Rb2PoBr2Cl4 (I4/m, #87) by r²SCAN+rVV10 → quadrupole coupling size (Cl) 27.8 MHz, highest NQR line (Cl) 13.9 MHz
Pa2ZnAl3 (P6_3/mmc, #194) by r2SCAN meta-GGA → quadrupole coupling size (Al) 6.74 MHz, highest NQR line (Al) 2.00 MHz
CaMnNb2N4 (Cmcm, #63) by r2SCAN meta-GGA → quadrupole coupling size (Mn) 19.5 MHz, highest NQR line (Mn) 5.79 MHz, field gradient Vzz (Nb) -3.82 ×10²¹ V/m², field gradient's asymmetry (Nb) 0.35, quadrupole coupling size (Nb) 29.6 MHz, highest NQR line (Nb) 4.88 MHz
Ba2Mg3Ag (R-3m, #166) by r2SCAN meta-GGA → quadrupole coupling size (Mg) 2.30 MHz, highest NQR line (Mg) 0.649 MHz, field gradient Vzz (Ag) -5.05 ×10²¹ V/m², field gradient's asymmetry (Ag) 0.00
SrAg2GaGe (I4mm, #107) by r2SCAN meta-GGA → quadrupole coupling size (Ge) 25.0 MHz, highest NQR line (Ge) 4.17 MHz
VRu2Ir6 (C2/m, #12) by r2SCAN meta-GGA → quadrupole coupling size (Ru) 21.1 MHz, highest NQR line (Ru) 5.63 MHz
ScCoB2 (Pnma, #62) by r2SCAN meta-GGA → quadrupole coupling size (Co) 46.6 MHz, highest NQR line (Co) 9.78 MHz, field gradient Vzz (B) -0.62 ×10²¹ V/m², field gradient's asymmetry (B) 0.45, quadrupole coupling size (B) 0.610 MHz, highest NQR line (B) 0.315 MHz
KCu2VCl8 (P-1, #2) by r²SCAN+rVV10 → quadrupole coupling size (Cu) 40.5 MHz, highest NQR line (Cu) 20.5 MHz, field gradient Vzz (V) 5.53 ×10²¹ V/m², field gradient's asymmetry (V) 0.05, quadrupole coupling size (V) 6.95 MHz, highest NQR line (V) 1.49 MHz
LaMgCu2 (Pmmn) by r2SCAN meta-GGA → quadrupole coupling size (Mg) 7.71 MHz, highest NQR line (Mg) 2.09 MHz, field gradient Vzz (Cu) 4.49 ×10²¹ V/m², field gradient's asymmetry (Cu) 0.24, quadrupole coupling size (Cu) 23.9 MHz, highest NQR line (Cu) 12.1 MHz
ordered Na1.5Li0.5HfTe3 (C2/m, #12) by r²SCAN+rVV10 → quadrupole coupling size (Hf) 207 MHz, highest NQR line (Hf) 44.3 MHz
V2MnPd9 (P4/mmm, #123) by r2SCAN meta-GGA → quadrupole coupling size (Mn) 4.87 MHz, highest NQR line (Mn) 1.46 MHz
TmCo2Ge2 (I4/mmm) by r2SCAN meta-GGA → quadrupole coupling size (Ge) 30.0 MHz, highest NQR line (Ge) 5.01 MHz